Calculated properties

According to rev-vdW-DF2, Ga2TeS (P-6m2) (P3m1 order with 0% unlike pairs) (remark: doubtful: a label or description may not fit the structure that was computed) has a ΔE vs. P63mc order of 0.047 meV atom⁻¹. According to HSE06, hexagonal TaNbCo4 (P-6m2) (remark: doubtful: it includes the strain energy of another functional's geometry) has a ΔE vs. P63mc order of 0.028 meV atom⁻¹.